detailed balance with unit sticking on RPBE//rev-vdW-DF2 gives Al(CH2CHCH2)(CH3)2 adspecies on the Al termination of Ni2Al3(10-11) (remark: the same calculation in rev-vdW-DF2 missed its lab check on binding energies) a common logarithm of the desorption rate coefficient k_des in s⁻¹ at 200 °C of 7.4, a common logarithm of the desorption rate coefficient k_des in s⁻¹ at 300 °C of 9.4 and a common logarithm of the desorption rate coefficient k_des in s⁻¹ at 400 °C of 10.8.